rhombohedral TlPb2InBr6 [R3, rhombohedral] by DFT (r2SCAN) -> r2SCAN gap without the coupling 2.93 eV
Ca3BiN [P63/mmc] by DFT (r2SCAN) -> r2SCAN gap without the coupling 0.87 eV